Calculations on the reaction Zr(CH3COO)3* + F* → Zr vacancy + ZrF(CH3COO)3(g) at a top Zr atom (originally bonded to 6 F; already out on the surface, 6.4 Å from its lattice site) on fluorinated monoclinic ZrO2(-111), with 18.0 F per nm² (in a rebuilt form of the surface, 1.33 nm² cell) with ωB97M-V//r2SCAN+rVV10 (remark: not checked against measurements; includes a rearrangement of the surface; the surface has many rebuilt forms, and lower ones may exist; the surface is metastable, as it has a lower form) yield an E_des of the etch product of 4.55 eV.
Calculations on a surface Rh atom (bonded to 9 Rh, and to Ti of the adsorbate; level with the adsorbate-free surface's top heavy atom; one of 2 alike) beside the adsorbed product of the step TiCl3* → TiCl2* + Cl* (earlier: TiCl4 dissociates at its bond to Cl) on clean Rh(111) (adsorbed at a surface density of 1.01 × 10¹⁴ per cm²) with r2SCAN on r2SCAN+rVV10 geometries (remark: the product may have lower forms) yield a Rh Bader charge (ground state) of -0.28 e, a final-state partial charge on Rh from Bader analysis, including the charge of the core hole of -0.35 e and a full span of initial-state Rh 3d5/2 XPS shifts within the set of like atoms (highest − lowest) of 0.10 eV.
With rev-vdW-DF2, we obtain for the reaction HiPr-amd* → iPr-amd* + H* on Al-terminated Ni2Al3(10-11) (HiPr-amd: N,N'-diisopropylacetamidine, iPr-amd: N,N'-diisopropylacetamidinate) (remark: not checked against measurements) a ΔE_r (each adsorbed species calculated separately) of -0.60 eV.
With rev-vdW-DF2, we obtain for bulk diffusion of Cl in Cu (remark: the same calculation in r2SCAN missed its lab check) a ΔE_sub of Cl relative to the most stable Cl state there of 0.00 eV and an energy of the Cl–vacancy pair on the Cu lattice sites above the Cl ground-state configuration there of 0.36 eV.
With r2SCAN ΔSCF on r2SCAN+rVV10 geometries, we obtain for an O atom (in C3NiO3; bonded to C; one of 3 alike) of the adsorbed product of the step Ni(CO)4 → Ni(CO)3* + CO on hydroxylated (0001) surface of α-Al₂O₃ with a bridging OH density of 15.3 nm⁻² (adsorbed at a surface density of 0.73 × 10¹⁴ per cm²) (remark: its lab check passed, but had no case like this; the product may have lower forms; less sure, as electrons probably drifted into a level that the hole pulls down) an O 1s core ionization energy (relative to the vacuum level of the surface with no adsorbate, calibrated using one experimental peak) of 538.14 eV, an O 1s binding energy shift relative to the substrate peak of 3.90 eV and a relaxation contribution to the O 1s chemical shift with respect to the substrate peak of 0.17 eV.
With r²SCAN, we obtain for V_O near the interfaces of a Hf₀.₅Zr₀.₅O₂/SiO₂ bilayer on Si(001) (0.1 Å into the amorphous Hf0.5Zr0.5O2 from interface 2, the first interface of SiO2 with Hf0.5Zr0.5O2, at a site bonded to 1 Si + 2 Zr, Fermi level at the VBM of Si, against O2 molecules) (remark: one site in one model; the defect moves or rebonds away from this site; includes a wider rearrangement of the stack; a lower state of another sort isn't counted; a lower structure may be missing; not checked against measurements) an E^f (q = +2) of 4.80 eV.
Calculations on the polar Pca2₁ phase of Hf₀.₅Zr₀.₅O₂ with 3.12 cat.% Be and compensating vacancies on 1.56% of O sites (uniform switching with polar-spacer interchange, (111) film, ε_biax = +2%, one quasirandom Zr₁₆Hf₁₅BeO₆₃ cell) with GGA-PBEsol (remark: not checked against measurements; another path to the same state is lower) yield an energy barrier to polarisation reversal, ΔE_b of 67.1 meV per formula unit.
Calculations on the F-P pair (F_O–P_Si) in hafnon (HfSiO₄) (charge -1, spin 1/2, about C1 symmetry, nucleus: O with 1 Si at 1.66 Å and 2 Hf at 2.11 to 2.12 Å, 2.71 Å from the atom with the most spin) with r2SCAN on HSE06 geometries (remark: this charge is never the stable one) yield a nuclear quadrupole coupling constant of ¹⁷O of -2.28 MHz and a net spin within the atom's Voronoi cell of 0.011 electrons.
With DD-PBE0, we obtain for amorphous In-Ga-O (In:Ga = 1:1) containing one interstitial N₂ molecule (void-adjacent site where it sits as molecular N₂ in charge state 0, neither N bonded to a metal, E_F at the CBM, relative to N₂ gas) (remark: a learned potential made the glass; not checked against measurements; without dispersion; one site in one model; includes a lasting rearrangement of the glass) a defect formation energy E^f[X^q] for q = 0 of 1.27 eV.
Calculations on the etch step H2O2(g) → H2O (near the surface, with no covalent bond to it) + O (on the site's own Si and its neighbour H), with the surface's Si-H parted (the first reaction of H2O2 near the Si-Si back bond of (*Si)(*SiH)2SiH) on Si(110) with a monolayer of H (one on each outermost Si atom) (in-plane cell area of 1.25 nm²) with transition-state theory on rev-vdW-DF2//r2SCAN+rVV10 (remark: r2SCAN+rVV10 missed its lab check on barriers; another bond may react more easily) yield a log₁₀[r(1 Torr, 25 °C)/s⁻¹] for reaction from the gas phase (r per free site) of -3.7, a log₁₀[r(1 Torr, 250 °C)/s⁻¹] for reaction from the gas phase (r per free site) of -0.8, a log₁₀[r(1 Torr, 600 °C)/s⁻¹] for reaction from the gas phase (r per free site) of 1.0, a log10 of the rate constant in s⁻¹ for reaction from the adsorbed state at 25 °C of 2.6 and a log10 of the rate constant in s⁻¹ for reaction from the adsorbed state at 250 °C of 6.5.
With PBEsol on r2SCAN geometries, we obtain for interstitial vanadium diffusion in C2 Si1 Ti3 (#194) (remark: not checked against measurements) a barrier to migration parallel to the (001) plane of 0.91 eV and a solution energy at the highest saddle point, relative to bulk V of 3.00 eV.
Calculations on gaseous Bi(SiH3)2 (name: bis(silyl)bismuth) with G0W0@ωB97X-D3(BJ)//ωB97X-D3(BJ) (remark: not checked against measurements) yield an electron binding energy of occupied level 1, numbered downward from the highest with degenerate levels taken together of 8.1 eV, an electron binding energy of occupied level 2, numbered downward from the highest with degenerate levels taken together of 9.2 eV, an electron binding energy of occupied level 3, numbered downward from the highest with degenerate levels taken together of 9.4 eV, an electron binding energy of occupied level 4, numbered downward from the highest with degenerate levels taken together of 9.5 eV, an electron binding energy of occupied level 5, numbered downward from the highest with degenerate levels taken together of 9.7 eV and an electron binding energy of occupied level 6, numbered downward from the highest with degenerate levels taken together of 12.4 eV.
With PBE0-D3(BJ)//ωB97X-D3(BJ), we obtain for the gas-phase dissociative electron attachment e⁻ + AsH2(hmds) → AsH(hmds) + H⁻ (hmds: bis(trimethylsilyl)amido) (remark: not checked against measurements) a reaction threshold energy from thermochemistry at 0 K of 2.16 eV.
Calculations on the etch step CHF3(g) → CF2 (near the surface, with no covalent bond to it) + F (on 1 Ti) + H (on 1 O), with the surface's Ti-O parted (CHF3 breaking its C-F bond) on bare anatase TiO2(001) (1.28 nm² cell) with r2SCAN+rVV10 (remark: not checked against measurements; a higher saddle may lie on the way; other bonds change too; the saddle covers only a later part of the step; the saddle covers only part of the step; the surface is metastable, as it has a lower form) yield a reverse barrier of 0.17 eV.
Calculations on an O atom (bonded to C, and to Hf of the surface; accepting an H bond from O) of intact adsorbed acetylacetone (enol) on amorphous HfO₂ surface with F at an areal density of 6.7 atoms/nm² (adsorbed at a surface density of 0.84 × 10¹⁴ per cm²) with r2SCAN+rVV10 (remark: one small patch, and a learned potential made the glass; the surface is metastable, as it has a lower form) yield a bonded O–C distance of 1.27 Å, an O(adsorbate)-Hf(surface) bond distance of 2.29 Å, an accepted H-bond length (H···acceptor, O donor) of 1.66 Å and a Δz above the uppermost heavy atom of the adsorbate-free surface of -1.5 Å.
Calculations on N on O's site in ZrSiO4 (I41/amd) (net spin 2 μB at charge +3 and 1 μB at charge +2, in a metastable form at charge +2) with HSE (remark: one charge is never the lowest (negative U); the same atoms are lower as another defect; such values missed their lab check) yield a reorganization energy in charge state +3, from the optimized geometry of charge state +2 of 1.58 eV, a Huang–Rhys factor on the q = +3 potential energy surface, starting from the q = +2 structure of 50, an effective mode energy in charge state +3, one-dimensional +3/+2 configuration coordinate of 27 meV, a reorganization energy in charge state +2, from the optimized geometry of charge state +3 of 1.89 eV, a Huang–Rhys factor on the q = +2 potential energy surface, starting from the q = +3 structure of 42 and an effective mode energy in charge state +2, one-dimensional +3/+2 configuration coordinate of 41 meV.
Calculations on Ru(chd)(CO)3 adsorbed on Al-terminated RuAl(100) precovered with 22.3 Ru per nm² (1.61 nm² cell, chd: 1,3-cyclohexadiene) with rev-vdW-DF2 (remark: this method missed its lab check on clean surfaces; the surface itself rearranges; the layer rearranges into a higher form than its reference, and a lower one may exist; an adsorbate's ring lies on the surface, and has nearly left its metal; it may split as it lands; the search may have missed a lower arrangement of the layer) yield an energy of adsorption (negative = exothermic) of -5.42 eV.
Calculations on an ordered substitutional alloy with Si occupying 1/8 of the Ti sites in N1 Ti1 (#225) (neutral Ti7SiN8 cell of symmetry Fm-3m, in tension along [100], other stresses relaxed) with r²SCAN (remark: past the peak, where the crystal may have given way) yield a lateral strain normal to both the tensile axis and [010] at 14.1% elongation of -2.3 %.
With r2SCAN+rVV10, we obtain for the polar Pca2₁ phase of HfO₂ with 6.25 cat.% Y and compensating vacancies on 1.56% of O sites (uniform switching with polar-spacer interchange, (111) film, ε_biax = -3%, one quasirandom Hf₃₀Y₂O₆₃ cell) a volume per cation site at the transition state of 32.84 Å^3 and a calculated bandgap (at the transition state) of 4.09 eV.
With DD-RSH-CAM, we obtain for a N interstitial (Nᵢ) in ordered inverse spinel Zn₂SnO₄ (#91) (remark: a lower state may be missing; a charge may not be stable; the host's gap may be too wide; this method missed its lab check) an E(0/-) - E_VBM of 4.67 eV and an E_CBM - E(0/-) of 0.11 eV.
With PBE0-D3(BJ)//ωB97X-D3(BJ), we obtain for the reactant complex of the gas-phase insertion ScCp2Cl + SiH2 → Sc(SiH2Cl)Cp2 (multiplicity: singlet) (remark: not checked against measurements) a 298 K enthalpy referenced to the isolated reactants of -128.4 kJ/mol.
Calculations on Cl₂/Pt(111), clean surface (coverage 0.94 per nm², reacted: split into 2 × Cl (on Pt), 1 Cl-Cl bond opened) with r2SCAN+rVV10 (remark: this method missed its lab check) yield a reactive adsorption energy relative to the gas-phase molecule (negative = exothermic) of -3.22 eV.
With r2SCAN-D4//ωB97X-D3(BJ), we obtain for the gas-phase ligand exchange TaHCl4 + SiH4 → TaH2Cl3 + SiH3Cl (remark: not checked against measurements) an enthalpy of activation at 298 K (singlet pathway, from separated reactants) of 87.7 kJ/mol.
Calculations on cleavage through a sheet of interstitial H in the (111) plane of Ir (Fm-3m) (7.82 H per nm² or 1 per 2 primitive cells of the plane, neutral cell, cut between atomic planes 2.22 Å apart, with H on the relaxed surface after cleaving) with r²SCAN yield a net Bader charge of hydrogen of -0.05 e, a shortest hydrogen-iridium distance of 1.585 Å and a vertical position of H with respect to the outermost host atom (positive outward) of 1.58 Å.